A-type lanthana, vacancy–Sr complex ($\mathrm{V_{O}}$–$\mathrm{Sr_{La}}$) | hybrid DFT (HSE06) (remark: shallow levels aren't counted) | highest stable charge state q$_{max}$ 1 e | lowest stable charge state q$_{min}$ -3 e
LaMgCu2 in P63/mmc, (0001) surface, ending in La over Cu | DFT (r2SCAN) | E$_{vac}$ − E$_F$ 2.42 eV
orthorhombic Ca$_3$As$_4$ (calcium arsenide) in Fdd2, No. 43, (130) surface plane, terminated by Ca (out of 3 Ca) over a half layer of As and 2 As and, on the other side, terminated by a half layer of As over 2 Ca (out of 3 Ca) and 2 As | r2SCAN+rVV10 | avg. surface energy γ$_s$ 0.79 J m⁻² | directionally averaged mean tensile surface stress f 0.8 N/m
cubic SrIrP (strontium iridium phosphide) in P2$_1$3, No. 198, (110) surface plane, terminated by a half layer of Sr over SrIrP | DFT (r2SCAN) | change in distance of the outermost Sr atoms from the slab midplane on relaxation -0.24 Å
Sr0.375Ca0.625V3O7 in Pnma, random alloy | r2SCAN+U | heat of mixing 2.6 meV/atom | regular solution parameter Ω 0.124 eV per shared site | net spin magnetization 0.00 μ_B/atom | calculated density 3.68 g/cm³ | volume in excess of the Vegard's law prediction -0.4 %
rhombohedral yttrium(III) telluride (Y$_2$Te$_3$) in R$\bar{3}$m, No. 166, Ca at the Y position ($\mathrm{Ca_{Y}}$), growth conditions most conducive to defect formation | r2SCAN+rVV10 with HSE06 band edges | ΔE$_f$(q = +1) with the Fermi energy at the VBM 2.28 eV | ΔE$_f$(q = 0) with the Fermi energy at the VBM 1.56 eV | ΔE$_f$(q = -1) with the Fermi energy at the VBM 1.62 eV
triclinic C$_{12}$H$_{12}$BIN$_8$Pb(010) surface in P$\bar{1}$, No. 2, terminated by I over N, from the bulk band edges | r2SCAN+rVV10 | CBM depth below vacuum 2.21 eV
monoclinic Sc$_5$AsTe$_5$(010) surface in C2/m, No. 12, terminated by Sc$_5$AsTe$_5$ over Sc$_5$AsTe$_5$ | r2SCAN+rVV10 | direction-averaged surface stress (tensile positive) 1.2 N/m